First-principles data

- C10H6S2 (P-1), at 0.5 GPa: HSE12 theoretical band gap 3.59 eV
- CsYCl2Br2 (R3m), lattice fixed to that of RbYCl2Br2: LDA theoretical band gap 3.93 eV
- Cu2PtAl3 (P4/mmm): LDA theoretical band gap 0.00 eV
- VCo5Cu2 (I4/mmm): WC (remark: doubtful) theoretical band gap 0.00 eV